| compound | space group | system | theory | remark | energy relative to the P63 ordering [meV per atom] |
|---|---|---|---|---|---|
| SnSiO4 | P312 | P312 ordering, 12% unlike pairs | rSCAN | doubtful: it includes the strain energy of another functional's geometry | 14.93 |